Calculations on the bond-breaking step BH3* → BH2* + H* on boron-precovered iridium (111), 21.3 B nm⁻² (in-plane cell area 1.03 nm²) with r2SCAN+rVV10//rev-vdW-DF2 (remark: the same calculation in rev-vdW-DF2 missed its lab check on clean surfaces' barriers; the surface itself rearranges; the layer rearranges into a higher form than its reference, and a lower one may exist; the search may have missed a lower arrangement of the layer; the clean surface's value is doubtful) yield an energy of the transition state less that on the clean surface, both relative to the gas of 0.98 eV.
With RPBE//rev-vdW-DF2, we obtain for the reaction Mo(CH2CHCH2)Cp(CO)2* + O* → Mo(cyclo[CCHCHCHCH])(CH2CHCH2)(CO)2* + OH* on Mo(321) precovered with 10.8 O per nm² (in-plane cell area 1.67 nm²) (remark: it binds differently on the clean surface; the clean surface's cell may differ in width) an energy of the transition state less that on the clean surface, both relative to the gas of 2.91 eV.